Computed values

When antisite N on the Si sublattice in β-Si$_3$N$_4$ (space group P6$_3$/m) (net magnetization 0 μB (q = -1), 1 μB (q = -2)) is calculated with hybrid DFT (HSE06), the ΔQ (-1/-2) is 1.20 amu^½ Å and the maximum ionic displacement between the -1 and -2 charge states is 0.23 Å.

When a Re-for-Hf substitution in monoclinic HfO$_2$ (space group P2$_1$/c) (total magnetic moment 1 μB for q = -2 and 0 μB for q = -3, metastable configuration at q = -2) is calculated with HISS (remark: one charge is never the lowest (negative U)), the ΔQ (-2/-3) is 2.69 amu^½ Å and the maximum ionic displacement between the -2 and -3 charge states is 0.17 Å.

We ran hybrid DFT (HSE06) on a P-for-Si substitution adjacent to an O vacancy in α-quartz SiO$_2$ (space group P3$_2$21) (total magnetic moment 0 μB for q = +3 and 1 μB for q = +2, metastable configuration at q = +3) (remark: the pair isn't bound at some charges; an unsure charge correction) and found that its ΔQ (+3/+2) is 4.05 amu^½ Å and its maximum ionic displacement between the +3 and +2 charge states is 0.56 Å.

We ran hybrid DFT (HSE06) on a Cu-for-Ga substitution in gallium nitride GaN (net magnetization 3 μB (q = +1), 2 μB (q = 0)) and found that its ΔQ (+1/0) is 1.23 amu^½ Å and its maximum ionic displacement between the +1 and 0 charge states is 0.07 Å.

When a substitutional Ga dopant in cubic diamond (C) (net magnetization 2 μB (q = +1), 1 μB (q = 0)) is calculated with HISS, the ΔQ (+1/0) is 0.63 amu^½ Å and the maximum ionic displacement between the +1 and 0 charge states is 0.06 Å.

We ran DFT (r2SCAN) on an Au interstitial in Si (total magnetic moment 1 μB for q = 0 and 0 μB for q = -1, metastable configuration at q = 0) (remark: one charge is never the lowest (negative U)) and found that its ΔQ (0/-1) is 36.28 amu^½ Å and its maximum ionic displacement between the 0 and -1 charge states is 2.44 Å.

When a Si vacancy in zinc-blende SiGe (space group F$\bar{4}$3m) (ordered alloy, total magnetic moment 3 μB for q = -1 and 2 μB for q = -2) is calculated with DD-r2SCAN (remark: the spin is unsure), the ΔQ (-1/-2) is 3.18 amu^½ Å and the maximum ionic displacement between the -1 and -2 charge states is 0.15 Å.

When Se on Ge's site in diamond-cubic Ge (space group Fd-3m) (net spin 1 μB at charge +1 and 0 μB at charge 0) is calculated with DD-r2SCAN, the ΔQ (+1/0) is 0.42 amu^½ Å and the maximum ionic displacement between the +1 and 0 charge states is 0.01 Å.